Calculated properties

We ran r2SCAN on a Ga atom (neighbours O at 1.85, 1.86, 1.87 and 1.87 Å; nearest metal Ga at 3.03 Å; 3.97 Å from the defect) at an O vacancy (charge +1; the missing O was bonded to 4 Ga; nearest metals Ga at 1.9 Å, Ga at 2.3 Å, Ga at 2.3 Å, Ga at 2.4 Å and Ga at 3.2 Å) in indium gallium oxide (amorphous, 1 In per 2 Ga) (remark: a learned potential made the glass; this form is never the stable one in HSE06) and found that its s-channel spin population in the atom's projector augmented-wave sphere is 0.002 electrons, its spin-up minus spin-down p occupancy of the atom's PAW sphere is 0.003 electrons and its d-orbital spin population in the atom's PAW sphere is 0.001 electrons.
When adsorbed CH<sub>3</sub>CC on Si-terminated NbSi<sub>2</sub>(10-12) is calculated with rev-vdW-DF2, the shortest adsorbate-to-substrate C–Si bond distance is 1.87 Å, the shortest adsorbate-to-substrate C–Nb bond distance is 2.33 Å, the maximum C–C bond distance in the adsorbate is 1.51 Å and the intra-adsorbate C–H bond length is 1.10 Å.
When the 30° Shockley partial dislocation on the basal plane in hexagonal GaN (gallium nitride) (P6<sub>3</sub>mc, no. 186) (Burgers vector 1/3⟨1-100⟩, line along ⟨11-20⟩, glide plane (0001), core structure: Ga core: glide set, with its core atoms paired along the line; N core: glide set, unreconstructed, dipole array with cores 15 Å apart) is calculated with r2SCAN (remark: not checked against measurements), the minimum Voronoi atomic volume deviation from the bulk value in the N dislocation core is -4.1 % and the most positive relative deviation of an atom's Voronoi cell volume from its bulk value at the N core is 15.4 %.
We ran PBE0-D3(BJ)/SMD//B3LYP-D4 on the aqueous cleavage of the Ga-O bond of Ga(OH)F(H2O)-OGa(OH)2(H2O) (a cluster model of Ga2O3) by water (3 further explicit waters, in pure water, hydrolysis) (remark: this method missed its lab check; the metal has fewer neighbors than in many solids, so may react far more easily than its film; the metal may hold too few waters; ωB97M-V's barriers on metals are below measured ones; forms with a further bridge, which can be much lower, were left out) and found that its effective activation Gibbs energy at 25 °C (maximum rise above the lowest preceding minimum, reactants included) is 31.2 kJ mol⁻¹ and its log10 of the per-bond transition state theory rate in s⁻¹ at 25 °C in pure H2O is 7.3.
When the reaction MoOCl4 → MoOCl3* + Cl* at a full inhibitor layer of pyridine (bound by pyridine → C5H4N* + ½ H2; 4.5 per nm²) on pristine (100) surface of TiN (1.78 nm² supercell) is calculated with optB88-vdW//r2SCAN+rVV10 (remark: not checked against measurements; its electronic state is in doubt), the transition-state energy referenced to the reactants at infinite separation is -1.64 eV and the inhibitor-induced shift in transition-state energy (inhibited minus uninhibited surface, each at its best site) is 3.12 eV.
We ran HSE06 on r2SCAN geometries on an O atom (bonded to 3 In and 1 Zn; 2.37 Å from the defect) at interstitial H (charge -1; as a hydroxyl; nearest metals In at 2.7 Å, In at 2.8 Å, In at 2.9 Å, Ga at 2.9 Å and Zn at 3.1 Å) in amorphous In-Ga-Zn oxide (In:Ga:Zn = 3:1:1) (remark: such values missed their lab check; a learned potential made the glass; it may ionize in a larger cell; metals trap two of the electrons, and in HSE06 such forms are almost never as stable as charge +1; includes a lasting rearrangement of the glass) and found that its ¹⁷O C_Q is 4.93 MHz.
We ran r2SCAN on an O atom (bonded to 1 In and 2 Zn; 2.60 Å from the defect) at interstitial H (charge -1; as a hydroxyl; nearest metals Zn at 2.4 Å, Zn at 2.4 Å, Zn at 2.5 Å, Zn at 2.5 Å and Ga at 2.6 Å) in InGaZnO<sub>4</sub> in a low-density amorphous state at 4.75 g/cm³ (remark: not checked against measurements; a learned potential made the glass; it may ionize in a larger cell; metals trap two of the electrons, and in HSE06 such forms are almost never as stable as charge +1; without the cell's charged background, about 0.2 eV higher per unit of positive charge; with the core hole its sign may differ) and found that its initial-state O 1s core-level binding energy shift relative to the O average in the defect-free film is -0.39 eV and its initial-state contribution to the O 1s binding energy shift, referenced to the same atom with no defect present is -0.02 eV.
We ran r2SCAN+rVV10//rev-vdW-DF2 on the reaction MoCl4* + Si(CH3)3* → MoCl3* + SiCl(CH3)3* on Mo(110) (remark: this method puts whole depositions too far uphill) and found that its reaction energy at infinite separation of the adsorbed species is 2.06 eV.
When SiHCl* -> SiH* + Cl* on RhSi(011) with the MnP structure, Si-terminated, in the b < a < c setting is calculated with harmonic transition-state theory on r2SCAN+rVV10//rev-vdW-DF2 (remark: the same calculation in rev-vdW-DF2 missed its lab check on barriers), the log10(k<sub>f</sub>/s⁻¹) at 200 °C is 9.2, the log10(k<sub>f</sub>/s⁻¹) at 300 °C is 9.8, the log10(k<sub>f</sub>/s⁻¹) at 400 °C is 10.3 and the log10 of the reverse rate coefficient in s⁻¹ per surface site at 300 °C, for unit coverages of the reacting species is 9.2.
When Mo vacancy in Mo3Si (Pm-3n) is calculated with PBEsol (remark: the same calculation in r2SCAN missed its lab check on diffusion in compounds), the migration barrier E<sub>m</sub> is 1.35 eV and the activation energy for diffusion (formation + migration), stoichiometric crystal at 300 °C is 3.48 eV.
When the gas-phase dissociative ionization e⁻ + AlMeBr2 → AlMeBr + Br⁺ + 2 e⁻ is calculated with CCSD(T)//ωB97X-D3(BJ) (remark: not checked against measurements), the thermodynamic threshold (T = 0 K) is 16.05 eV.
We ran r2SCAN on the N<sub>O</sub>–C<sub>O</sub> center in c-indium oxide (charge +3, C1 symmetry, local vibrational mode: the 5th highest of 7) and found that its fraction of the mode's kinetic energy localized on the defect's N atom is 0.57, its fraction of the mode's kinetic energy on one O atom 1.35 Å from the defect C atom is 0.21, its fraction of the mode's kinetic energy on one O atom 1.32 Å from the defect C atom is 0.15, its fraction of the mode's kinetic energy localized on the defect's C atom is 0.04 and its angle between ⟨110⟩ and the displacement of the defect N atom is 9 °.
We ran scalar-relativistic r2SCAN on an isolated system of one neutral helium atom and one neutral antimony atom (interaction energy as a fraction of the bare internuclear repulsion, lowest state identified) (remark: not checked against measurements) and found that its φ(r = 2.4 Å) is 0.000778, its φ(r = 2.6 Å) is 0.000483, its φ(r = 2.8 Å) is 0.000296, its φ(r = 3 Å) is 0.000181 and its φ(r = 3.25 Å) is 9.64e-05.
When a Pd<sub>Si</sub> center in beta-silicon nitride is calculated with DD-RSH-CAM (remark: a charge may not be stable; the carriers may be the host's own), the highest thermodynamically stable charge state is 2 e.
When Si–Br cleavage of SiH<sub>3</sub>-Br by F⁻ (in water) (3 additional explicit water molecules, 1 M etchant, associative mechanism) is calculated with LC-ωPBE-D3(BJ)/SMD//B3LYP-D4 (remark: this method missed its lab check; no saddle was found, so a constrained structure stands in for it), the Gibbs free energy of TS2 (Si–Br bond cleavage) relative to the separated reactants at 25 °C is -10.2 kJ mol⁻¹.
We ran transition-state theory on r2SCAN+rVV10 on the reaction [C5H7O2]* + MoCl5 → Cl* + [C5H7O2]MoCl4* at a full inhibitor layer of acetylacetone (enol) (bound by Hacac + OH* → C5H7O2* + H2O; 3.1 per nm²) on amorphous Ta<sub>2</sub>O<sub>5</sub> surface with an OH density of 4.7 nm⁻² (A = 1.27 nm², P = 10 Pa) (remark: not checked against measurements; a higher saddle may lie on the way; an unconfirmed saddle; in the adsorbed product the ligand only bridges to the surface; one patch of a glass that a learned potential made; the product can fall back, so it assumes a further step that takes 1 s; the slab has a lower form; with estimated vibrations) and found that its common logarithm of the net per-site reaction rate in s⁻¹ at 250 °C, competition from other reactions ignored is -8.7, its common logarithm of the net per-site reaction rate in s⁻¹ at 400 °C, competition from other reactions ignored is -9.7 and its common logarithm of the net per-site reaction rate in s⁻¹ at 550 °C, competition from other reactions ignored is -10.3.